Calculated properties

r²SCAN+rVV10 predicts that a single Hf adatom on the Cu(100) surface has a closest Cu separation at the energetically most favourable adsorption site of 2.50 Å, a vertical adatom height in the most favourable adsorption site, referenced to the clean surface's outermost atom of 1.74 Å, a Bader charge at the preferred adsorption site of 1.08 e and an adatom spin moment magnitude (Hirshfeld) at the preferred adsorption site of 0.00 μB.